Simulation summary

compound  system  theory  remark  intensity-weighted ⟨ν̃_harm⟩ [cm⁻¹]
clean (2 × 1) Si(001) surface  band of the bend of SiH bonded to three Si (2 modes per cell) at the reacting site after the step NH3(g) → NH2* + H* (at the two atoms of one dimer (bare Si and bare Si)), computational cell 2.4 nm² in area  rev-vdW-DF2  the product may have lower forms  591